First-principles data

monoclinic MnNb3O8 (Cm) by r2SCAN+U -> field gradient Vzz (Mn) 1.31 ×10²¹ V/m², field gradient's asymmetry (Mn) 0.23, quadrupole coupling size (Mn) 10.4 MHz, highest NQR line (Mn) 3.10 MHz
trigonal Hf2MoC3 (P-3m1) by r²SCAN -> field gradient Vzz (Hf) 3.98 ×10²¹ V/m², field gradient's asymmetry (Hf) 0.00, quadrupole coupling size (Hf) 324 MHz, highest NQR line (Hf) 69.5 MHz, field gradient Vzz (Mo) -7.24 ×10²¹ V/m², field gradient's asymmetry (Mo) 0.00
LiGdCr2O8 (I-4m2) by r²SCAN -> field gradient Vzz (Li) 0.065 ×10²¹ V/m², field gradient's asymmetry (Li) 0.00, quadrupole coupling size (Li) 0.063 MHz, highest NQR line (Li) 0.032 MHz, field gradient Vzz (Gd) 6.62 ×10²¹ V/m², field gradient's asymmetry (Gd) 0.00
monoclinic Sc4Zr2Ge3C3 (C2/c) by r²SCAN -> field gradient Vzz (Zr) 3.99 ×10²¹ V/m², field gradient's asymmetry (Zr) 0.40, quadrupole coupling size (Zr) 17.0 MHz, highest NQR line (Zr) 4.95 MHz
orthorhombic Sc7Si2Te2 (Imm2) by r²SCAN -> field gradient Vzz (Si) -2.88 ×10²¹ V/m², field gradient's asymmetry (Si) 0.32
triclinic C20H11Br2NO2 (P-1) by r2SCAN+rVV10 -> field gradient Vzz (N) -9.48 ×10²¹ V/m², field gradient's asymmetry (N) 0.30, quadrupole coupling size (N) 4.69 MHz, highest NQR line (N) 3.87 MHz
Pd8SbP2 (C2/m) by r²SCAN -> field gradient Vzz (Sb) 10.1 ×10²¹ V/m², field gradient's asymmetry (Sb) 0.97, quadrupole coupling size (Sb) 132 MHz, highest NQR line (Sb) 35.2 MHz, field gradient Vzz (P) -2.12 ×10²¹ V/m², field gradient's asymmetry (P) 1
monoclinic Rh6PdPt (C2/m) by r²SCAN -> field gradient Vzz (Pd) 0.24 ×10²¹ V/m², field gradient's asymmetry (Pd) 0.69, quadrupole coupling size (Pd) 3.79 MHz, highest NQR line (Pd) 1.06 MHz
orthorhombic Sr2ZnHfS5 (Cmc2_1) by r²SCAN -> field gradient Vzz (Zn) 8.70 ×10²¹ V/m², field gradient's asymmetry (Zn) 0.40, quadrupole coupling size (Zn) 25.7 MHz, highest NQR line (Zn) 7.48 MHz, field gradient Vzz (Hf) -14.5 ×10²¹ V/m², field gradient's asymmetry (Hf) 0.50
tetragonal Hf5Ru4Ag (P4/mmm) by r²SCAN -> field gradient Vzz (Ag) 4.11 ×10²¹ V/m², field gradient's asymmetry (Ag) 0.00
rhombohedral Sc13Ni6In (R-3m) by r²SCAN -> field gradient Vzz (Ni) 5.38 ×10²¹ V/m², field gradient's asymmetry (Ni) 0.08, quadrupole coupling size (Ni) 21.1 MHz, highest NQR line (Ni) 10.6 MHz, field gradient Vzz (In) -1.08 ×10²¹ V/m², field gradient's asymmetry (In) 0.00
tetragonal Cr2CoRh (I4/mmm) by r²SCAN -> field gradient Vzz (Cr) -1.58 ×10²¹ V/m², field gradient's asymmetry (Cr) 0.42, quadrupole coupling size (Cr) 5.74 MHz, highest NQR line (Cr) 2.96 MHz, field gradient Vzz (Co) 7.07 ×10²¹ V/m², field gradient's asymmetry (Co) 0.32